First-principles data

When SnMgGe2N4 (Cm) is calculated with HSE06@PBE, the theoretical E_gap is 1.60 eV. We ran MACE-MPA-0+D3(BJ) (machine-learned potential) on Zn₂Mg₂S₃Se (Cm, #8) (m/n superlattice, m = 2, n = 2) and found that its atomic volume is 21.7 Å³ per atom. When VTaCN (P3m1, #156) is calculated with DFT-r2SCAN, the DOS within ~0.4 eV of E_F is 0.589 states/eV per atom. We ran DFT (LDA) on CuCoAs₂P₂ (P1̄, #2) (m/n superlattice, m = 2, n = 2) and found that its formation energy is -0.18 eV/atom. We ran MS2 on SnCsClI₂ (P4/mmm, #123) and found that its orientationally averaged effective hole mass (harmonic average) is 0.040 m_0. We ran MS2 on Mg₂STe (R3m, #160) (remark: doubtful: it includes the strain energy of another functional's geometry) and found that its formation energy is -1.18 eV/atom. When WSiGe (Cmmm, #65) (m/n superlattice, m = 1, n = 1) is calculated with r2SCAN+D3(BJ), the formation energy is -0.12 eV/atom. We ran PET-MAD-S 1.6 (machine-learned potential) on Zn₂MgCdS₄ (P4̄2m, #111) and found that its isotropic shear modulus μ (Hill approximation) is 24.86 GPa, its polycrystalline Young's modulus (Hill) is 66.35 GPa, its elastic stiffness constant C11 is 84.80 GPa, its elastic stiffness constant C12 is 56.61 GPa, its elastic stiffness constant C13 is 57.27 GPa and its elastic stiffness constant C33 is 89.94 GPa. When HfVO4 (I-4m2) is calculated with DFT-PBEsol, the formation energy is -2.96 eV/atom. We ran DFT (LDA) on Sn2Ge2SSe3 (Pm) (4 + 4 superlattice) and found that its orientationally averaged effective hole mass (harmonic average) is 0.546 m_0. We ran DFT-PBEsol on A-type yttrium oxide and found that its ω_max(Γ) of the simulation cell is 504.5 cm⁻¹. We ran DFT-PBE on Al₂SbAs (Pmm2, #25) (m/n superlattice, m = 3, n = 3) and found that its S-wave velocity of the polycrystalline material is 2.932 km/s and its Debye temperature from elastic constants is 324.2 K. We ran PBE+D3(BJ) on a two-dimensional crystal of MoSeTe (bilayer, parallel stacking, Se above a hollow site) (remark: doubtful) and found that its electron affinity is 3.41 eV. We ran HSE06@PBE on BiGaSb₂Se₆ (P1, #1) (m/n superlattice, m = 1, n = 1) and found that its theoretical E_gap is 1.75 eV. When Mo2As2O (R-3m) is calculated with DFT-r2SCAN, the DOS within ~0.4 eV of E_F is 0.669 states/eV per atom. We ran WC on ZrWSn2Se4S4 (C2/m) (1 + 1 superlattice) and found that its theoretical E_gap is 0.00 eV. When AlInP₂ (Pmc2₁, #26) is calculated with PET-MAD-S 1.6+D3(BJ) (machine-learned potential), the atomic volume is 22.6 Å³ per atom. We ran DFT (LDA) on Nb₂VTaN₄ (Pmm2, #25) (m/n superlattice, m = 1, n = 1) and found that its formation energy is -1.55 eV/atom. When a sheet of InGaSe2 (two layers, parallel, Se over In) is calculated with PBE0@PBE, the theoretical lowest direct bandgap is 2.362 eV. We ran DFT (LDA) on 2H-CuScO2 (P63/mmc) (remark: doubtful: it includes the strain energy of another functional's geometry) and found that its formation energy is -2.63 eV/atom. When PdCo (P6̄m2, #187) (m/n superlattice, m = 3, n = 3) is calculated with DFT-PBEsol, the magnetic moment per atom is 1.03 μB per atom. In experiments on PdCo (Fm-3m), the saturation moment per atom is 1.16 μB (extrapolated to 0 K and infinite field, magnetic induction). When Zn₂Mg₂S₂SeTe (P1, #1) (m/n superlattice, m = 2, n = 2) is calculated with PET-MAD-S 1.6 (machine-learned potential), the atomic volume is 24.2 Å³ per atom. We ran MACE-MPA-0 (machine-learned potential) on Cu3PdN (Pm-3m) and found that its formation energy is 0.11 eV/atom. When PtIrW₄Nb₂ (Pm, #6) is calculated with DFT-r2SCAN, the atomic volume is 16.1 Å³ per atom. When zinc-blende GaP (F-43m) is calculated with DFT-PBE, the isotropic shear modulus μ (Hill approximation) is 51.19 GPa, the polycrystalline Young's modulus (Hill) is 125.6 GPa, the elastic stiffness constant C11 is 125.0 GPa, the elastic stiffness constant C12 is 52.34 GPa, the elastic stiffness constant C44 is 64.41 GPa and the Hill-averaged Poisson ratio is 0.227. Experimentally, it has a shear modulus of 58 GPa (zincblende, isotropic polycrystal average), a Young's modulus of 139 GPa (polycrystal, 298 K), a C11 of 141.2 GPa (single crystal, 300 K), a C12 of 65.2 GPa (zinc blende), a C44 of 70.47 GPa (single crystal, 300 K) and a Poisson's ratio of 0.31 (single crystal). We ran DFT-PBE on PdNiGeSi (Pm, #6) (m/n superlattice, m = 1, n = 1) and found that its atomic volume is 14.4 Å³ per atom. We ran DFT (LDA) on PtK₂SeS (Pmmn, #59) (m/n superlattice, m = 2, n = 2) and found that its crystallographic density D_x is 5.347 g cm⁻³, its average nearest-neighbour interatomic distance is 2.727 Å, its unit-cell edge length a is 3.652 Å, its unit-cell parameter b is 7.002 Å, its cell length c is 18.67 Å and its mean nearest-neighbour (NN) distance of sulfur for a coordination number of 2 is 2.363 Å. When Ni₂CuCoFe₄ (P4/mmm, #123) (m/n superlattice, m = 1, n = 1) is calculated with DFT-PBE, the DOS within ~0.4 eV of E_F is 0.961 states/eV per atom, the near-E_F spin polarization is -48.66 % and the maximum local spin moment is 2.634 μ_B. When a two-dimensional crystal of InYCl₂ (bilayer, 180° twist, Cl on top of Cl) is calculated with DFT (LDA) (remark: doubtful), the work function φ is 4.82 eV. We ran DFT-PBEsol on NiTiGe half-Heusler and found that its orientationally averaged effective hole mass (harmonic average) is 0.879 m_0. When a sheet of SnS2 (two layers, parallel, S over Sn) is calculated with optB88-vdW, the electron affinity is 5.69 eV. We ran DFT-PBE on In₂Al₂P₂BiSb (Pm, #6) (m/n superlattice, m = 1, n = 1) and found that its atomic volume is 28.6 Å³ per atom.